Computed values

Formula; Symmetry; Case; Method; Result
3R-niobium disulfide; R3m; +0.75% shear strain between [11-20] and [1-100]; rVV10; "near-Fermi-level density of states (DOS, window half-width ≈ 0.2 eV) 0.993 states/eV per atom; ⟨vF⟩ 2.067 10⁵ m/s; strain-induced change in total energy 0.184 meV atom⁻¹; shear stress 0.394 GPa"
Pt₃TeS₂Se₃; Cm; -1% uniaxial strain along [010]; vdW-DF-cx; near-Fermi-level density of states (DOS, window half-width ≈ 0.2 eV) 0.141 states/eV per atom
HfTi3; P4/mmm; -; PBEsol; heat of formation 0.08 eV/atom
Hf₃Ti₂In; Cmmm; -; r2SCAN; heat of formation -0.09 eV/atom